First-principles data

CuInNiSn in F-43m; LDA; calculated energy gap 0.00 eV
Sr2CrSnO6 in Fm-3m; LDA+U; calculated energy gap 0.00 eV
Si₃Sn₅ in Cm, +1.5% shear strain between [010] and [001]; PBEsol; calculated energy gap 0.00 eV
BiFeO₆PbSr in F-43m; PBEsol (remark: not the ground state); calculated energy gap 0.00 eV